Simulation summary

Crystal	Symmetry	Theory	Average volume per atom [Å³ per atom]
LaIrRh	Imma, #74	HSE06	18.6
Na2ZnSnTe4	I-4, #82	AM05+U	35.7